Calculated properties

Calculations on CoH(PF$_{3}$)$_{2}$* dissociation into CoH(PF$_{3}$)* and PF$_{3}$* on the Co/Si-terminated CoSi(100) surface with harmonic transition-state theory on RPBE//rev-vdW-DF2 yield a log10 k$_{fwd}$ (s⁻¹) at 200 °C of 5.5, a log10 k$_{fwd}$ (s⁻¹) at 300 °C of 6.8, a log10 k$_{fwd}$ (s⁻¹) at 400 °C of 7.7 and a common logarithm of the rate constant of the back reaction in s⁻¹ per site, at 300 °C and unit coverages of 2.2.
With r2SCAN+rVV10//rev-vdW-DF2, we obtain for the reaction Ti(N(CH3)2)(NH3)(Cp)* → Ti(NH3)(Cp)* + N(CH3)2* on N/Ti-terminated TiN(100) (remark: this method puts whole depositions too far uphill) a ΔE$_{rxn}$ (species adsorbed separately) of 1.01 eV.
Calculations on Cd on Ga's site in wurtzite GaN (P63mc) (in its lowest form at each charge) with HSE06 (remark: not checked against measurements) yield a P$_{min}$ (q = 0), lowest principal value of the elastic dipole tensor P$_{ij}$ (P > 0 for expansion) of 7.7 eV, an intermediate eigenvalue of the elastic dipole tensor in charge state 0 (positive for lattice expansion) of 12.2 eV and a largest principal value of the elastic dipole tensor in charge state 0 (positive for lattice expansion) of 12.4 eV.
Calculations on the aqueous cleavage of the Si-Si bond of Si(SiH3)2(OH)-SiH3 (a cluster model of silicon) by HF (3 further explicit waters, etchant at 1 mol/L, associative path) with ωB97M-V/SMD//B3LYP-D4 (remark: this method missed its lab check) yield an overall free-energy barrier ΔG‡ (25 °C, largest climb from the reactants or any earlier minimum) of 93.2 kJ/mol, a log10 of the reaction rate per bond in 1/s from the Eyring equation at 25 °C with 1 M etchant of -3.5 and a log_10 of the second-order transition-state theory rate constant per bond in M⁻¹ s⁻¹ (25 °C, dilute limit) of -3.5.
Calculations on single hydrogen atom at an oxygen vacancy site in amorphous In-Ga-Zn oxide, cation ratio In:Ga:Zn = 1:3:6 (charge -1, with H bonded to Zn at 1.63 Å, Zn at 1.79 Å, and 2.55 Å from the nearest O) with r2SCAN (remark: a learned potential made the glass; this method's wavenumbers just missed their lab check) yield a highest H vibrational frequency in the harmonic approximation of 1636 cm⁻¹ and a q$_{Bader}$(H) of -0.47 e.
Calculations on an O atom (bonded to 4 Zn; 3.46 Å from the defect) at an O vacancy (charge +2; the missing O was bonded to 1 In and 3 Zn; nearest metals Zn at 1.7 Å, In at 2.0 Å, Zn at 2.6 Å, Zn at 3.1 Å and Zn at 3.2 Å) in amorphous indium zinc oxide with an atomic In:Zn ratio of 1:3 with r2SCAN (remark: not checked against measurements; a learned potential made the glass; without the cell's charged background, about 0.2 eV higher per unit of positive charge; with the core hole its sign may differ) yield an initial-state O 1s core-level shift (CLS) from the mean O binding energy in the defect-free film of -0.10 eV and an initial-state chemical shift of the O 1s XPS binding energy from the same atom's defect-free value of -0.09 eV.
Calculations on a slab model of the monoclinic Hf$_{0.5}$Zr$_{0.5}$O$_{2}$ (111) surface (P21/c, free-standing, 5 cation layers) (Hf and Zr in alternate planes, with 2 H2O taken up on each face per 49 Å² cell) with r2SCAN+rVV10 (remark: not checked against measurements; sensitive to the arrangement of H) yield a layer-resolved ECoN, cation layer 1 from the higher-E$_{vac}$ surface of 6.3, a layer-resolved ECoN, cation layer 2 from the higher-E$_{vac}$ surface of 6.6, a layer-resolved ECoN, cation layer 3 from the higher-E$_{vac}$ surface of 6.7, a layer-resolved ECoN, cation layer 4 from the higher-E$_{vac}$ surface of 6.6 and a layer-resolved ECoN, cation layer 5 from the higher-E$_{vac}$ surface of 6.3.
With PBEsol on HSE06 geometries, we obtain for an O vacancy (charge 0; 4.5 Å into the amorphous SiO2 from the interface; nearest its centre are Si at 1.3 Å, Si at 1.3 Å and O at 2.2 Å) in a stack of SiO$_{2}$/Si$_{0.75}$Ge$_{0.25}$(001) stack with the Si$_{0.75}$Ge$_{0.25}$ coherently strained to silicon (remark: atoms' shifts narrowly missed their lab check; one small model of the interface; the alloy is an ordered stand-in) a defect-induced ΔE$_{B}$(Si 2p) (initial state, averaged over 2 atoms 1.3 Å from the defect center) of 0.00 eV, a defect-induced initial-state ΔE$_{B}$(O 1s) for one atom at a distance of 2.2 Å from the defect center of 0.09 eV, a defect-induced O 1s core-level binding energy shift (initial-state approximation, single atom at 2.4 Å from the defect centre, lower-valued of 2 groups there) of 0.04 eV, an initial-state O 1s core-level shift (CLS) in binding energy due to the defect for a single atom at 2.4 Å from its centre (higher in value of 2 inequivalent sites there) of 0.13 eV, a defect-induced O 1s core-level binding energy shift (initial-state approximation, single atom at 2.5 Å from the defect centre, lower-valued of 2 groups there) of -0.02 eV and an initial-state O 1s core-level shift (CLS) in binding energy due to the defect for a single atom at 2.5 Å from its centre (higher in value of 2 inequivalent sites there) of 0.04 eV.
Calculations on the reaction HfCp(NMe2)3 → C11H22HfN3* + H* (by C-H scission; HfCp(NMe2)3 = (cyclopentadienyl)tris(dimethylamido)hafnium) at a full inhibitor layer of trichloro(propyl)silane (bound by Si(nPr)Cl3 → SiC3H7Cl2* + Cl*; 2.0 per nm²), less one molecule per cell, on clean Cu(111) (1.48 nm² cell) with r2SCAN+rVV10 (remark: an unconfirmed saddle; the inhibitors move aside, over an unknown barrier) yield a Bader charge on the reacting Cu atom in the transition state of 0.07 e, a Bader charge on the reacting C atom in the transition state of 0.56 e and a Bader charge on the reacting H atom in the transition state of -0.22 e.
Calculations on the reaction 2 Ru(C6H6)(chd)(g) + 3 SiH4(g) → Ru2Si3(s) + 4 C6H6(g) + 8 H2(g) (chd: 1,3-cyclohexadiene) with RPBE//rev-vdW-DF2 (remark: this method missed its lab check, putting depositions too far uphill) yield a ZPE-uncorrected reaction energy (electronic energies only) of -5.65 eV, a reaction free energy at 200 °C with each gas at 1 bar of -10.24 eV, a reaction free energy at 300 °C with each gas at 1 bar of -11.06 eV and a reaction free energy at 400 °C with each gas at 1 bar of -11.90 eV.
With r2SCAN, we obtain for an O atom (neighbours Zn at 1.98 Å (which has 5 O), Zn at 2.06 Å (4 O), In at 2.13 Å (5 O), In at 2.17 Å (6 O)) in a-InGaZnO (In:Ga:Zn = 5:1:3) (defect-free, quenched sample 1) (remark: not checked against measurements; a learned potential made the glass) an initial-state O 1s core-level shift (CLS) from the mean O binding energy in the defect-free film of 0.39 eV.
With r2SCAN, we obtain for an O atom (bonded to 2 In and 1 Ga; 2.93 Å from the defect) at an O vacancy (charge 0; the missing O was bonded to 2 In and 2 Ga; nearest metals In at 1.6 Å, Ga at 2.0 Å, Ga at 2.4 Å, In at 2.6 Å and Zn at 2.9 Å) in InGaZnO$_{4}$ with an amorphous structure (remark: not checked against measurements; a learned potential made the glass; with the core hole its sign may differ) an initial-state O 1s core-level shift (CLS) from the mean O binding energy in the defect-free film of 0.10 eV and an initial-state chemical shift of the O 1s XPS binding energy from the same atom's defect-free value of 0.23 eV.
With transition-state theory on r2SCAN+rVV10, we obtain for the reaction MoF6 → MoF5* + F* at a full inhibitor layer of (dimethylamino)trimethylsilane (bound by SiMe3(NMe2) + H* → SiC3H9* + C2H7N; 2.8 per nm²) on amorphous SiO2 with 4.1 OH per nm² (1.45 nm² cell, gas at 10 Pa) (remark: not checked against measurements; from a constrained structure, not a true saddle; includes a rearrangement of the surface; one patch of a glass that a learned potential made; the product can fall back, so it assumes a further step that takes 1 s; the slab has a lower form; with estimated vibrations) a log₁₀ of the net reaction rate per surface site (s⁻¹) at 250 °C, side reactions ignored of -15.0, a log₁₀ of the net reaction rate per surface site (s⁻¹) at 400 °C, side reactions ignored of -14.4 and a log₁₀ of the net reaction rate per surface site (s⁻¹) at 550 °C, side reactions ignored of -14.0.
With ωB97M(2)//PBE0-D3(BJ), we obtain for the gas-phase reaction cyclo[CH(CH2CH3)CH2CH2CH2CH2CH2] → cyclo[C(CHCH3)CH2CH2CH2CH2CH2] + H2 (remark: not checked against measurements) an enthalpy of reaction at 298 K of 120.3 kJ/mol.
With scalar-relativistic r2SCAN, we obtain for the Sb–Os pair (neutral atoms, isolated) (lowest electronic state found, spin-unrestricted) a number of spin-up minus spin-down electrons with the atoms 1.1 Å apart of 1, a number of spin-up minus spin-down electrons with the atoms 1.2 Å apart of 1, a number of spin-up minus spin-down electrons with the atoms 1.3 Å apart of 1, a number of spin-up minus spin-down electrons with the atoms 1.4 Å apart of 1, a number of spin-up minus spin-down electrons with the atoms 1.5 Å apart of 1 and a number of spin-up minus spin-down electrons with the atoms 1.6 Å apart of 1.
Calculations on the reaction Hf* + F* + Hacnac(g) → Hf(acnac)* + HF(g) (acnac = 4-iminopent-2-en-2-olate) at a top Hf atom (originally bonded to already come out onto the surface, 6.3 Å from its site, and has 6 F) on fluorinated monoclinic HfO2(-111), with 18.3 F per nm² (in a rebuilt form of the surface, 1.31 nm² cell) with r2SCAN+rVV10 (remark: not checked against measurements; the surface has many rebuilt forms, and lower ones may exist; the surface is metastable, as it has a lower form) yield a reaction energy of the ligand's uptake of -0.87 eV.